First-principles data

compound & space group & system & theory & remark & result \\
\hline
surface step CpIr(cod)* → CpIr(cyclo[CCH$_2$CH$_2$CHCHCH$_2$CH$_2$CH])* + H* on the Ir(100) surface & - & cod: 1,5-cyclooctadiene & harmonic transition-state theory on RPBE//rev-vdW-DF2 & - & log10 of the forward rate constant in s⁻¹ at 200 °C 3.1; log10 of the forward rate constant in s⁻¹ at 300 °C 4.9; log10 of the forward rate constant in s⁻¹ at 400 °C 6.1; log10 of the fraction of gas-phase collisions with the surface that lead to reaction at 300 °C -12.3 \\
bare tetragonal SrTiO3(001), SrO-ended & - & ordered monolayer of the thiol C18H38S (R-SH → RS* + H*, R = octadecyl, H* on a surface anion), 4.95 molecules/nm², 3 per cell & BEEF-vdW on rev-vdW-DF2 geometries & this kind of calculation missed its lab check; such changes were mostly too negative; protons moved, so the layer isn't quite the equation's product & Φ$_{coated}$ − Φ$_{uncoated}$ (step in E$_{vac}$ at zero band bending) 2.01 eV \\
Mo$_3$Si & Pm-3n & Zn-for-Si substitution (Zn$_{Si}$) & optB86b-vdW on r2SCAN geometries & not checked against measurements & solution energy of Zn relative to bulk Zn and bulk Si 1.07 eV \\
amorphous indium gallium zinc oxide with an atomic ratio of In:Ga:Zn = 2:1:3 & - & Zn atom (bonded to 4 O; 3.73 Å from the defect) at an O vacancy holding one H (charge +1; as H on metal; the missing O was bonded to 2 In, 1 Ga and 1 Zn; nearest metals Ga at 1.7 Å, In at 2.2 Å, In at 2.5 Å, Zn at 2.5 Å and Ga at 3.2 Å) & r2SCAN & such values missed their lab check; a learned potential made the glass & C_Q(⁶⁷Zn) 21.1 MHz; η$_Q$ 0.51 \\